DFT results

| Compound | Symmetry | Case | Theory | Calculated band-gap energy [eV] |
|---|---|---|---|---|
| Cd₂HgZnSe₃S | #25 | - | hybrid DFT (HSE06) | 1.14 |
| Li₂NaTaS₄ | #111 | +4.5% biaxial strain in the (001) plane, other dimensions held | PBEsol0 | 4.88 |